DFT results

| Compound | Case | Method | Remark | Result |
|---|---|---|---|---|
| (111) face of Ge with one Ge–H bond per top-layer atom | ordered monolayer of the alkyne C8H6 (Ge-H* + R-C≡CH → Ge-CH=CHR*, R = phenyl) | r²SCAN+rVV10 on rev-vdW-DF2 geometries | this kind of calculation missed its lab check | grafting density that minimizes the energy per molecule (candidates 3.61 and 4.81) 3.61 molecules/nm² |
| clean TiC(100) surface | ordered monolayer of the carboxylic acid C5H10O2 (R-COOH → RCOO* + ½ H2, R = butyl) | BEEF-vdW on rev-vdW-DF2 geometries | this kind of calculation missed its lab check | grafting density σ with minimum energy per molecule (σ = 3.57, 4.29 or 5.36) 3.57 molecules/nm² |
| clean AlN(10-10) surface | ordered monolayer of the phosphonic acid C2H7O3P (R-PO(OH)2 → RPO3H* + H*, R = ethyl, H* on a surface anion) | rev-vdW-DF2 | this kind of calculation missed its lab check; at one density or more, protons moved, so the layer isn't quite the equation's product; at one density or more, the molecules pull a cation off the surface, and may etch it | grafting density σ with minimum energy per molecule (σ = 2.59, 3.24 or 4.32) 3.24 molecules/nm² |
| pristine Al(111) | ordered monolayer of the alcohol C12H26O (R-OH → RO* + ½ H2, R = dodecyl) | optB88-vdW on rev-vdW-DF2 geometries | this kind of calculation missed its lab check | grafting density σ with minimum energy per molecule (σ = 3.63, 4.15 or 4.84) 4.15 molecules/nm² |
| pristine Ni(111) | ordered monolayer of the carboxylic acid C7H5F9O2 (R-COOH → RCOO* + ½ H2, R = 1H,1H,2H,2H-perfluorohexyl) | r²SCAN+rVV10 on rev-vdW-DF2 geometries | this kind of calculation missed its lab check | grafting density σ with minimum energy per molecule (σ = 2.4, 2.75 or 3.21) 2.40 molecules/nm² |
| uncoated W2N(001) in the tetragonal β-Mo2N structure type | ordered monolayer of the thiol C12H26S (R-SH → RS* + ½ H2, R = dodecyl) | rev-vdW-DF2 | this kind of calculation missed its lab check | grafting density that minimizes the energy per molecule (candidates 3.64 and 5.46) 3.64 molecules/nm² |
| pristine Ir(111) | ordered monolayer of the thiol C6HF5S (R-SH → RS* + ½ H2, R = pentafluorophenyl) | BEEF-vdW on rev-vdW-DF2 geometries | this kind of calculation missed its lab check; at one density or more, a ring has leant over, and binds through its carbons | grafting density σ with minimum energy per molecule (σ = 2.62, 3.14 or 3.93) 3.93 molecules/nm² |
| bare rutile SnO2(110) | ordered monolayer of the phosphonic acid C12H27O3P (R-PO(OH)2 → RPO3H* + H*, R = dodecyl, H* on a surface anion) | rev-vdW-DF2 | this kind of calculation missed its lab check; sensitive to the slab's thickness; at one density or more, not every molecule is bonded to the surface; at one density or more, a proton has passed between the heads, so the equation gives their average form; at one density or more, protons moved, so the layer isn't quite the equation's product | grafting density σ with minimum energy per molecule (σ = 2.33, 3.11 or 4.66) 2.33 molecules/nm² |